Task: estimate the r²SCAN result for an O atom (bonded to 1 In, 1 Ga and 1 Zn; 3.29 Å from the defect) at an O vacancy holding one H (charge -1; as H on metal; the missing O was bonded to 1 Ga and 2 Zn; nearest metals Zn at 1.6 Å, Ga at 1.7 Å, Zn at 2.1 Å, Zn at 2.8 Å and Zn at 3.7 Å) in underdense amorphous InGaZnO₄ of density 5.24 g/cm³ (remark: such values missed their lab check; a learned potential made the glass; it may ionize in a larger cell; metals trap two of the electrons, and in HSE06 such forms are almost never as stable as charge +1).
Answer: quadrupole coupling C_Q of ¹⁷O 4.36 MHz and field-gradient asymmetry η 0.53